Q: What does PBEsol give for a sheet of Re2S3Se?
A: The near-Fermi-level density of states (DOS, window half-width ≈ 0.2 eV) is 0.250 states/eV per atom.